Simulation summary

r²SCAN+rVV10 run on PH3 adsorbed on Si(100)-(2×1), with one F on each dimer atom, coverage 0.85 per nm², intact finished: d_min(P_ads···F_surf), nonbonded = 2.98 Å, largest change in P-H bond length on adsorption = -0.007 Å